Calculated properties

| formula | symmetry | system | method | remark | result |
|---|---|---|---|---|---|
| Pd5B | P21/c | - | PBEsol | - | shear modulus 49 GPa; Young's modulus 135 GPa |
| Ti8CN7 | Fm-3m | - | r2SCAN | - | shear modulus 202 GPa; Young's modulus 494 GPa |
| Rb3W2N5 | I41 | - | r2SCAN | - | net magnetic moment 0.0 μB per atom |
| Mg2HgCdS4 | P-4m2 | (001) surface | r2SCAN+rVV10 | - | surface energy 0.4 J/m² |
| Sc2ZrOs2Cd | P-3m1 | - | r2SCAN | - | volume 18 Å³ per atom |
| MgSn(SO4)3 | R3 | no spin | r2SCANh | - | calculated band gap 5.0 eV |
| Nd3Au3Bi4 | I-43d | (211) surface | r2SCAN+rVV10 | may be polar | surface energy 1.1 J/m² |
| Sr7AgPd24O32 | Im-3 | (100) surface | r2SCAN | - | surface energy 1.8 J/m² |